Computed values

r2SCAN gives HoMo6Se8 [R-3] a bulk modulus of 81 GPa.
r2SCAN+rVV10 gives Ba2MgAg3Sb4 [#115] an absorption of a small sphere in water (400 to 700 nm) of 11 μm²/μm³ and an absorption of a small sphere in water (700 to 1350 nm) of 10 μm²/μm³.
r2SCAN gives Ca7Pd2Ag2 [#44] a resistivity times mean free path along worst axis of 25.6 ×10⁻¹⁶ Ω m².
r2SCAN gives Li2MnSnS4 [#7] a mean spins with what they induce (Mn) of 5 μB.
r2SCAN gives Ba2EuV2O8 [R-3m] an electron mass (in the ab plane) of 2.1 m_e and an electron mass (along c) of 2.1 m_e.
r2SCAN gives Hf3Co2 [#12] a mean Bader charge (Hf) of 1.09 e and a mean Bader charge (Co) of -1.63 e.
r2SCAN+rVV10 predicts that C21H30AgF6Sb [R3] has a mean Bader charge (Ag) of 0.53 e, a mean Bader charge (C) of -0.03 e, a mean Bader charge (Sb) of 3.39 e, a mean Bader charge (H) of 0.04 e and a mean Bader charge (F) of -0.73 e.
r2SCAN gives Sr3Pd2Sn3 [#63] an energy of formation of -0.8 eV per atom.
r2SCAN predicts that NaEuCoH6 [F-43m] has a net moment of 0.8 μB per atom.
HSE06 gives KAs2Se4 [#2] a calculated band gap of 1.8 eV.
r2SCAN+rVV10 predicts that C22H34Co2N2O20 [#2] has a volume of 9 Å³ per atom.
r2SCAN predicts that LaMgAg2 [#225] has a colour CIELAB (L*) of 81, a colour CIELAB (a*) of 1, a colour CIELAB (b*) of 9 and a colour CIELAB (C*) of 9.
r2SCAN predicts that Sr2MnN2 [#12] has a bulk modulus of 66 GPa.
r2SCAN predicts that CaY2Rh2 [#127] (remark: metallic, and in good metals electrons carry most of the heat) has a bulk over shear modulus of 3.74, a longitudinal sound speed of 4.18 km/s, a transverse sound speed of 1.86 km/s, a mean sound speed of 2.10 km/s, a Debye temperature of 220 K and a minimum lattice thermal conductivity of 0.55 W/(m K).
r2SCAN predicts that AgZn [#141] has an absorption of a small sphere in water (400 to 700 nm) of 15 μm²/μm³ and an absorption of a small sphere in water (700 to 1350 nm) of 2.1 μm²/μm³.
r2SCAN predicts that CmCl3 [#176] has a bulk modulus of 40 GPa.
r2SCAN with spin–orbit coupling gives K2AgLaBr6 [#14] a valence spin splitting of 0.00 meV, a valence spin splitting coefficient α of 0.00 eV Å, a conduction spin splitting of 0.00 meV and a conduction spin splitting coefficient α of 0.00 eV Å.
r2SCAN predicts that AgBiZrS4 [Imma] has a mean Bader charge (Ag) of 0.51 e, a mean Bader charge (Bi) of 1.41 e, a mean Bader charge (Zr) of 2.19 e and a mean Bader charge (S) of -1.03 e.
r2SCAN predicts that ZrZn8 [I4/mmm] has a states at the Fermi level per eV per atom of its element (Zr 4d) of 1.01 and a states at the Fermi level per eV per atom of its element (Zn 3d) of 0.009.
r2SCAN gives SrCeGe2O7 [C2] a mean Bader charge (Sr) of 1.67 e, a mean Bader charge (Ce) of 2.47 e, a mean Bader charge (Ge) of 2.47 e and a mean Bader charge (O) of -1.30 e.
r2SCAN gives Mn5Sb [#65] an interband ε2 (3 eV) of 12 and an interband ε2 (5 eV) of 10.
r2SCAN predicts that Pt3AuB [#12] has a reflectance (450 nm) of 47 %, a reflectance (550 nm) of 59 %, a reflectance (633 nm) of 66 % and a reflectance (650 nm) of 67 %.
r2SCAN gives Rb2SrThO4 [#10] a mean Bader basin volume (Rb) of 25.4 Å³, a mean Bader basin volume (Sr) of 17.4 Å³, a mean Bader basin volume (Th) of 18.9 Å³ and a mean Bader basin volume (O) of 17.3 Å³.
r2SCAN predicts that TaWB [#63] has a unscreened plasma energy of free electrons of 4.68 eV, a least unscreened plasma energy over polarisations of 4.51 eV, a sunlight absorbed by an opaque piece of 43 %, a daylight through a 10 nm film of 21 %, a width of hyperbolic range of 0.00 eV and a mean interband ε2 from 800 to 2500 nm of 36.
r2SCAN predicts that Rb5SbO4F2 [#38] has an energy of formation of -2.1 eV per atom.
r2SCAN predicts that Zr3Ni6Al2 [#229] has a calculated band gap of 0.0 eV.
r2SCAN gives CaCu7O12 [#204] a field gradient Vzz (Ca) of 0.00 ×10²¹ V/m², a field gradient Vzz (O) of -15.5 ×10²¹ V/m², a field gradient's asymmetry (O) of 0.29, a quadrupole coupling size (O) of 9.58 MHz and a highest NQR line (O) of 2.83 MHz.
r2SCAN gives Ca2MgScSe4 [#10] a width of hyperbolic range of 0.22 eV and a mean interband ε2 from 800 to 2500 nm of 1.1.
r2SCAN gives ScCoRhSi2 [#119] an elastic constant (C11) of 273 GPa, an elastic constant (C12) of 135 GPa, an elastic constant (C13) of 107 GPa, an elastic constant (C33) of 307 GPa, an elastic constant (C44) of 88.0 GPa and an elastic constant (C66) of 125 GPa.
r2SCAN gives Ru2GaGe [#123] a plasma frequency of 6.65 eV, a rms Fermi velocity of 6.76 ×10⁵ m/s, a resistivity times mean free path of 9.27 ×10⁻¹⁶ Ω m², a lowest plasma frequency of 6.65 eV, a highest plasma frequency of 6.66 eV and a resistivity times mean free path along best axis of 8.96 ×10⁻¹⁶ Ω m².
r2SCAN predicts that Tl2Fe3S4 [Ibam] has a distance to the next valence band of its spin of 0.04 eV.
r2SCAN gives TiTa6Ru2 [#12] a states at the Fermi level of 0.61 per eV per atom.